Simulation summary

| formula | symmetry | system | functional | avg. NN distance rNN [Å] | distance between the top and bottom atomic planes of the slab [Å] | shortest interatomic distance [Å] |
|---|---|---|---|---|---|---|
| cobalt silicide (CoSi₂) | P4/mmm | (110) slab, 3.8 Å film | DFT (PBEsol) | 2.283 | 1.988 | 2.283 |